According to harmonic phonons (r2SCAN+U, with PBE+U's Born charges), cubic YCrF6 (space group Fm-3m) has a lowest q = 0 optical phonon wavenumber at the r2SCAN+U level (negative for an unstable mode) of -30 cm⁻¹, a highest zone-centre mode frequency from r²SCAN+U, neglecting LO–TO splitting of 650 cm⁻¹, a wavenumber of the softest cell-doubling mode from r²SCAN+U (negative when imaginary) of -29 cm⁻¹, a wavenumber of the largest imaginary mode at the r²SCAN+U level (written as negative, 0 if absent) of -30 cm⁻¹ and a highest r2SCAN+U phonon frequency of 669 cm⁻¹.
According to harmonic phonons (r2SCAN+U, with PBE+U's Born charges), cubic Cs2PaUO6 (space group Fm-3m) has a lowest q = 0 optical phonon wavenumber at the r2SCAN+U level (negative for an unstable mode) of 41 cm⁻¹, a highest zone-centre mode frequency from r²SCAN+U, neglecting LO–TO splitting of 745 cm⁻¹, a wavenumber of the softest cell-doubling mode from r²SCAN+U (negative when imaginary) of 80 cm⁻¹, a wavenumber of the largest imaginary mode at the r²SCAN+U level (written as negative, 0 if absent) of 0 cm⁻¹, a highest r2SCAN+U phonon frequency of 745 cm⁻¹ and a r²SCAN+U mean phonon frequency ⟨ω⟩ of 233 cm⁻¹.
At the r2SCAN+U, harmonic level, monoclinic Al2VO4(PO4) (space group C2) shows a lowest q = 0 optical phonon wavenumber at the r2SCAN+U level (negative for an unstable mode) of 37 cm⁻¹, a highest zone-centre mode frequency from r²SCAN+U, neglecting LO–TO splitting of 1183 cm⁻¹, a wavenumber of the softest cell-doubling mode from r²SCAN+U (negative when imaginary) of 20 cm⁻¹, a wavenumber of the largest imaginary mode at the r²SCAN+U level (written as negative, 0 if absent) of 0 cm⁻¹, a highest r2SCAN+U phonon frequency of 1237 cm⁻¹ and a r²SCAN+U mean phonon frequency ⟨ω⟩ of 501 cm⁻¹.
According to r2SCAN+U, harmonic, Rb2TiF6 (space group P-3m1) (element: Ti) has a lowest q = 0 optical phonon wavenumber at the r2SCAN+U level (negative for an unstable mode) of 73 cm⁻¹, a highest zone-centre mode frequency from r²SCAN+U, neglecting LO–TO splitting of 595 cm⁻¹, a wavenumber of the softest cell-doubling mode from r²SCAN+U (negative when imaginary) of 52 cm⁻¹, a wavenumber of the largest imaginary mode at the r²SCAN+U level (written as negative, 0 if absent) of 0 cm⁻¹, a highest r2SCAN+U phonon frequency of 664 cm⁻¹ and a r²SCAN+U mean phonon frequency ⟨ω⟩ of 241 cm⁻¹.